DFT results

1. Ir$_2$S$_4$Zn [Fd-3m]: DFT-r2SCAN net moment 0.00 μB/atom
2. Co$_{11}$Ge$_{12}$Nb$_{13}$ [Pm], neutral niobium vacancy: DFT-r2SCAN change of the net moment by a vacancy 0.05 μB
3. B$_2$Cd$_7$F$_8$S$_6$ [P1], (001) face: r2SCAN+rVV10 surface energy 0.12 J/m2
4. Cd$_2$Te$_3$Zn [Cc]: a search for surface states (r2SCAN+rVV10) (remark: may differ on a face or cut of like energy) calculated reach of empty surface states into the gap 0.00 eV, calculated reach of filled surface states into the gap 0.00 eV, calculated part of the gap that surface states fill 0.00 eV